DFT results

crystal & symmetry & system & method & remark & result \\
\hline
β-Si$_3$N$_4$(0001) with NH$_2$ and NH coverages of 6.0 and 6.0 nm⁻² & - & band of the rock of CH3 bonded to Si (the highest in wavenumber of 3 such; 3 modes per cell) at the reacting site after the step N-H* + SiMe3Cl → N-SiMe3* + HCl, supercell cross-section 1.5 nm² & PBEsol & such values missed their lab check in r2SCAN+rVV10; the product may have lower forms & intensity-weighted average harmonic wavenumber 831 cm⁻¹ \\
aqueous species Cu(CH$_4$N$_2$O)(H$_2$O)$_5$²⁺ & - & octahedral, doublet, ligand bound by 1 carbonyl O; ligand, in any protonation state: urea & B3LYP-D4/C-PCM with no outer waters & - & maximum harmonic vibrational wavenumber 3840 cm⁻¹ \\
Al/Ni-terminated NiAl(110): Al(CH$_2$CHCH$_2$)(N(CH$_3$)$_2$)* -> Al(CH$_2$CHCH$_2$)* + N(CH$_3$)$_2$* & - & - & rev-vdW-DF2 & this method missed its lab check; the saddle has no imaginary mode on a rigid slab & energy barrier for the surface reaction from the adsorbed initial state 1.00 eV \\
clean (2×2)-reconstructed GaAs(111)B surface & - & reaction In(CH3)3(g) → In(CH3)2* + CH3* (dissociative adsorption) at two atoms of one trimer (bare As and bare As), periodic surface cell, 1.66 nm² & r2SCAN+rVV10 & this method missed its lab check on barriers & activation barrier from the adsorbed state 1.20 eV; ΔE‡ measured from the infinitely separated reactants 0.61 eV; overall energy barrier (largest rise from any state to a later one) 1.20 eV \\
alpha-MoSi$_2$ & - & Ru$_\text{Mo}$ & RPBE & not checked against measurements & relaxation volume -1.7 Å3; slope of the defect formation energy versus biaxial strain in the (001) plane (tensile positive) -2 meV/%; strain coefficient of the formation energy for uniaxial stress along [100], tension positive -1 meV/% \\
wurtzite AlN & P63mc & interstitial Fe & r2SCAN with HSE06 band edges & a lower state may be missing; less sure for a partly filled d or f shell; the host's gap may be too narrow & trap level E$_t$ − E$_v$ (2+/+) 2.40 eV; trap depth E$_c$ − E$_t$ (2+/+) 3.19 eV; trap level E$_t$ − E$_v$ (+/0) 3.79 eV; trap depth E$_c$ − E$_t$ (+/0) 1.81 eV \\
polar dissociation of an isolated SiCl$_2$(C$_2$H$_4$) molecule to SiCl$_2$⁻ and C$_2$H$_4$⁺ by electron impact & - & - & PBE0-D3(BJ)//ωB97X-D3(BJ) & not checked against measurements & thermodynamic threshold energy at 0 K 10.07 eV \\
pristine Ru(0001) & - & bis(ethylcyclopentadienyl)ruthenium adsorbed on a full inhibitor layer of ethanethiol (bound by EtSH → C2H5S* + ½ H2; 6.3 per nm²), simulation cell cross-section 1.57 nm² & transition-state theory on r2SCAN+rVV10 & not checked against measurements; with estimated vibrations & molecular desorption activation energy from the local Arrhenius slope at 250 °C 0.60 eV; log10 of the attempt frequency for molecular desorption in s⁻¹ at 250 °C 18.2; common logarithm of k$_{des}$ in s⁻¹ for the molecularly adsorbed species leaving intact at 150 °C 11.1; common logarithm of k$_{des}$ in s⁻¹ for the molecularly adsorbed species leaving intact at 250 °C 12.5 \\